Calculated properties

CuCdCsSe2 [No. 67] | DD-RSH-CAM | calculated Eg (direct): 3.853 eV
NiTiSi [No. 216] | DFT (LDA) | direction-averaged hole mass mh (harmonic mean): 1.175 mₑ | polycrystalline shear modulus in the Voigt-Reuss-Hill approximation: 105.8 GPa | polycrystalline Young's modulus (Hill): 266.3 GPa | second-order elastic constant C11: 309.9 GPa | second-order elastic constant C12: 120.5 GPa